Calculated properties

monoclinic CoNi2Cu [P2/m], (010) in-plane biaxial strain of -2.4%
functional: DFT-PBE
mean density of states in a window of roughly ±0.2 eV centred on EF: 1.274 states/eV per atom
mean carrier speed at the Fermi energy: 2.372 10⁵ m/s
near-EF spin polarization: -72.06 %
largest local spin magnetic moment μ_spin: 1.600 μB

monoclinic In3GaTe2Se2 [Cm], ε = -1.5% along [100], all other strain components zero
functional: DFT (LDA)
strain energy: 0.643 meV/atom
tension-positive uniaxial stress: -0.474 GPa

tetragonal Fe2Ni4GeSi [P4/mmm], (001) in-plane biaxial strain of -1%
functional: DFT (LDA)
net spin moment: 0.63 Bohr magnetons per atom

Na3LiCl4 [P-43m]
functional: MACE-MPA-0 (machine-learned potential)
remark: without LO-TO splitting
highest Γ-point phonon frequency: 273 cm-1

tetragonal CuCo7 [P4/mmm]
functional: SevenNet-l3i5 (machine-learned potential)
VRH shear modulus G: 67.33 GPa
Young's modulus (Voigt–Reuss–Hill average): 176.5 GPa
c11: 188.5 GPa
c12: 136.1 GPa
c13: 138.6 GPa
c33: 198.0 GPa

AuIn4 [Ccce]
functional: PET-OMAD-S (machine-learned potential)
remark: without LO-TO splitting
highest Γ-point phonon frequency: 141 cm-1

Cs2NaAgF6 [Fm-3m]
functional: rSCAN
computed band gap: 0.00 eV

orthorhombic AuSn2Bi2 [C222]
functional: PBEsol+D3(BJ)
mean density of states in a window of roughly ±0.2 eV centred on EF: 0.535 states/eV per atom

trigonal WMoSe3Te [P3m1], -3.6% biaxial strain parallel to (0001), zero out-of-plane strain
functional: r2SCAN+D3(BJ)
electron effective mass m*: 0.49 mₑ

monoclinic Sn4S2TeSe [Pm]
functional: rVV10
heat of formation: -0.47 eV per atom

orthorhombic GeHf2O6 [C222], external pressure of 0.5 GPa
functional: DFT-PBEsol
lattice parameter a: 5.979 angstrom
b-axis lattice constant: 10.03 angstrom
lattice parameter c: 6.471 angstrom
calculated density: 4.500 g/cc
average nearest-neighbour interatomic distance: 1.823 angstrom
min. O–1NN distance: 1.740 angstrom

Al4Te2SeS, sheet
functional: DFT (LDA)
computed band gap: 1.17 eV